At the r²SCAN+rVV10 level, an unsupported 2-cation-layer (001) slab cleaved from ferroelectric o-HfO₂ (Pca21) (polar axis c, with 2 H2O taken up on each face per 26 Å² cell) (remark: not checked against measurements; it may have no barrier to the lower form; only metastable) shows a mean bond length of O bound to 4 cations (at the polarization's positive face) of 2.22 Å, a mean Bader charge of O bound to 4 cations (at the polarization's positive face) of -1.33 e, a mean bond length of OH bound to 2 cations (at the polarization's positive face) of 2.19 Å and a mean Bader charge of OH bound to 2 cations (at the polarization's positive face) of -0.70 e.
At the r²SCAN+rVV10 level, a freestanding (001)-oriented antipolar Pbca ZrO₂ thin film with a thickness of 6 cation layers (indexed on a 10.1 × 5.3 × 5.1 Å cell, at +3% biaxial strain, bare) (remark: not checked against measurements; it may have no barrier to the lower form; only metastable) shows a mean bond length of O bound to 4 cations (at the surface) of 2.29 Å and a mean Bader charge of O bound to 4 cations (at the surface) of -1.39 e.